ZrN in Fm-3m, in compression along [100], other stresses relaxed; RPBE (remark: past the first instability in r2SCAN); true compressive stress (at 24% compressive strain) 312.7 GPa; true compressive stress (at 24.5% compressive strain) 304.1 GPa
zinc oxide in P63mc, WZ, [2-1-10] compression, other σ_ij = 0; RPBE (remark: past the first instability in r2SCAN); true compressive stress (at 14% compressive strain) 20.1 GPa; true compressive stress (at 16% compressive strain) 24.3 GPa; true compressive stress (at 18% compressive strain) 29.2 GPa; true compressive stress (at 20% compressive strain) 35.1 GPa; true compressive stress (at 22% compressive strain) 42.3 GPa; true compressive stress (at 24% compressive strain) 50.7 GPa
silicon carbide in F-43m, compressed along the [100] axis, cell otherwise free to relax; DFT-r2SCAN; true compressive stress (at 24% compressive strain) 53.7 GPa; true compressive stress (at 26% compressive strain) 55.4 GPa; true compressive stress (at 28% compressive strain) 57.4 GPa; true compressive stress (at 30% compressive strain) 59.7 GPa